crystal, space group, case, method, remark, surface energy per unit area [J/m^2]
LaIr2Si2, P4/nmm, "(100) surface, 8.4 Å film", LDA, doubtful: it includes the strain energy of another functional's geometry, 1.81